Calculated properties

At the DFT-PBEsol level, an anatase cell of 16 TiO₂ units with 1 La and 1 P occupying Ti positions (lowest-energy configuration found, zero stress) (remark: the same calculation in r2SCAN+rVV10 missed its lab check; the rutile cell is partly reconstructed; the rutile cell can't hold a distortion that may lower it; these methods wrongly put other TiO2 phases below rutile) shows an energy difference ΔE relative to the rutile structure of -59.7 meV per formula unit.

At the HSE06 on r2SCAN+rVV10 geometries level, anatase TiO₂ with zinc replacing 1 of the titanium atoms and 1 zinc interstitial in every 16 formula units (lowest-energy configuration found, zero stress) (remark: the same calculation in r2SCAN+rVV10 missed its lab check; the rutile cell can't hold a distortion that may lower it; these methods wrongly put other TiO2 phases below rutile) shows an energy difference ΔE relative to the rutile structure of -72.9 meV per formula unit.

According to r2SCAN+rVV10, an anatase cell of 16 TiO₂ units with 1 Y and 1 V occupying Ti positions (lowest-energy configuration found, zero stress) (remark: this method missed its lab check; the rutile cell can't hold a distortion that may lower it; these methods wrongly put other TiO2 phases below rutile) has an energy difference ΔE relative to the rutile structure of 8.2 meV per formula unit.

According to DFT-PBEsol, indium-doped TiO₂ anatase with interstitial hydrogen (2 In in place of Ti and 2 H_int in 8 formula units) (lowest-energy configuration found, zero stress) (remark: the same calculation in r2SCAN+rVV10 missed its lab check; these methods wrongly put other TiO2 phases below rutile) has an energy difference ΔE relative to the rutile structure of 8.6 meV per formula unit.

At the DFT (LDA) level, α-PbO2-type TiO2 with 4 V for Ti and 1 Ti vacancy in 12 formula units (lowest arrangement found, stress-free) (remark: the same calculation in r2SCAN+rVV10 missed its lab check; these methods wrongly put other TiO2 phases below rutile; the α-PbO2-type cell's phonons weren't tested) shows an energy difference ΔE relative to the rutile structure of -20.6 meV per formula unit.

According to r2SCAN+rVV10, an anatase cell of 16 TiO₂ units with 1 Ga and 1 P occupying Ti positions (lowest-energy configuration found, zero stress) (remark: this method missed its lab check; the rutile cell can't hold a distortion that may lower it; these methods wrongly put other TiO2 phases below rutile) has an energy difference ΔE relative to the rutile structure of -2.9 meV per formula unit.

At the HSE06 on r2SCAN+rVV10 geometries level, anatase TiO₂:Nd (2 Nd replacing Ti, 1 O vacancy, 16-formula-unit cell) (lowest-energy configuration found, zero stress) (remark: the same calculation in r2SCAN+rVV10 missed its lab check; the rutile cell is partly reconstructed; the rutile cell can't hold a distortion that may lower it; the anatase cell is partly reconstructed; the frozen 4f shell biases this method; these methods wrongly put other TiO2 phases below rutile) shows an energy difference ΔE relative to the rutile structure of -77.0 meV per formula unit.